{"compound": "yttrium nickel palladium silicide Y2NiPdSi", "space_group": "Cm, monoclinic", "method": "RPA@r2SCAN", "alloy formation enthalpy from the Immm parent compounds Y2Ni2Si and Y2Pd2Si [meV atom⁻¹]": -0.925}